formula, space group, theory, result, expt.
C9N3Cl3, "C2, monoclinic", r2SCAN+D4, density 1.53 g/cm³; energy above competing phases 342 meV/atom, -
antiperovskite Mn3IrN, Pm-3m, r²SCAN, density 10.15 g/cm³; energy above competing phases -1 meV/atom; cohesive energy 4.83 eV/atom; states at Fermi level 0.31 per eV per atom, -
CePt3B, P4mm, GGA-PBE, density 14.82 g/cm³; energy above competing phases -60 meV/atom; cohesive energy 6.32 eV/atom; states at Fermi level 1.05 per eV per atom, -
CrCl3, R-3c, r²SCAN, density 3.19 g/cm³; energy above competing phases 133 meV/atom; cohesive energy 3.24 eV/atom, CrCl3 (hexagonal): density 2.87 g/cm³ (298 K); CrCl3 (phase not stated): cohesive energy 3.19 eV per atom (heats of formation)